Computed values

- Hf2O (P42/mnm, No. 136): SevenNet-l3i5 (machine-learned potential) enthalpy of formation -1.71 eV atom⁻¹
- InCdRbCl6 (P312, No. 149): r2SCAN+D3(BJ)-ATM calculated E_g^dir 4.292 eV